Calculated properties

α-cristobalite SiO2(101) terminated by 4.9 non-geminal single silanol groups per nm², reaction O-H* + SiMe3(OEt) → O-SiMe3* + EtOH (first ligand exchange), 1.63 nm² cell; transition-state theory on HSE06-D3(BJ)//r2SCAN+rVV10 (remark: r2SCAN+rVV10 missed its lab check on barriers); base-10 logarithm of the rate constant (s⁻¹) at 100 °C, with the adsorbed state as the initial state -7.2; base-10 logarithm of the rate constant (s⁻¹) at 200 °C, with the adsorbed state as the initial state -3.3; base-10 logarithm of the rate constant (s⁻¹) at 300 °C, with the adsorbed state as the initial state -0.8; base-10 logarithm of the rate constant (s⁻¹) at 400 °C, with the adsorbed state as the initial state 1.0
Cl-covered Si(001)-2×1, reaction SiH2(g) + Cl* → SiH2Cl* (insertion in a surface bond) at a surface Ge atom next to Ge, 2.36 nm² cell; transition-state theory on ωB97M-V//r2SCAN+rVV10 with a CCSD(T) cluster correction (remark: not checked against measurements; a lower path may exist); base-10 logarithm of the rate constant (s⁻¹) at 400 °C, with the adsorbed state as the initial state 12.1; base-10 logarithm of the rate constant (s⁻¹) at 600 °C, with the adsorbed state as the initial state 12.2; base-10 logarithm of the rate constant (s⁻¹) at 800 °C, with the adsorbed state as the initial state 12.2; base-10 logarithm of the rate constant (s⁻¹) at 1000 °C, with the adsorbed state as the initial state 12.3
Si(001)-(2×1), bare except at the reaction site, reaction PHC(CH3)3* → PH* + H* + CH2C(CH3)2(g) (β-hydride elimination; the group's β H atom goes to a surface Si atom that is three or more bonds from its site) at the two atoms of one dimer (Si-PHC(CH3)3 and Si-H), 2.36 nm² cell; transition-state theory on HSE06-D3(BJ)//r2SCAN+rVV10 (remark: not checked against measurements; the surface rearranged as it relaxed); log10(k/s⁻¹) at 400 °C -0.8; log10(k/s⁻¹) at 600 °C 2.4; log10(k/s⁻¹) at 800 °C 4.5; log10(k/s⁻¹) at 1000 °C 5.9